Calculated properties

| Formula | Symmetry | Case | Functional | Remark | ZPL position for hole capture by a center of charge 0 [eV] | Franck-Condon shift d_FC for capture of a hole by a center of charge 0 [eV] | Average phonon energy ⟨ħω⟩ for hole trapping at a defect of charge 0 [meV] | Huang–Rhys factor S (lower bound, hole capture, q = 0) | Classical energy barrier for hole capture by multiphonon emission at charge 0 [eV] | Luminescence band maximum for radiative capture of a hole by the defect with charge 0 [eV] |
|---|---|---|---|---|---|---|---|---|---|---|
| rhombohedral LaAlO3 | R-3c | C on Al's site | DD-RSH-CAM | a charge may not be stable; this method missed its lab check on levels | 5.08 | 2.23 | 99 | 22.6 | 0.91 | 2.85 |